[r2SCAN+rVV10] amorphous Ta61Ge39 oxide (remark: a learned potential made the glass): ⟨Z*⟩ of Ge = 3.82 e, ⟨Z*⟩ of O = -2.21 e, ⟨Z*⟩ of Ta = 5.94 e